{"formula": "α-magnesium dihydride", "sg": "P4_2/mnm", "case": "under an applied pressure of 4 GPa", "xc": "vdW-DF-C09", "mh* (harmonic average over directions) [m_e]": 0.937}